According to r2SCAN+rVV10, the reaction Sn-O + H2 → Sn-H + H-O of one molecule with one Sn-O bond in non-crystalline SnO2 (at one 1.93 Å bond picked for a low transition state and for a low product, with the attacked Sn bonded to 5 O, and the leaving O to 2 Sn at an angle of 128° to the bond, at the transition state) (remark: a learned potential made the glass; reducing the cations instead may be far more favourable; the attacked bond doesn't fully break) has a Bader atomic charge Q of the attacked tin centre of 2.51 e, a Bader effective charge of the departing O atom of -1.19 e, a net Bader charge on the reacting molecule's attacking H of -0.28 e and an AIM charge on the hydrogen atom being transferred of 0.32 e.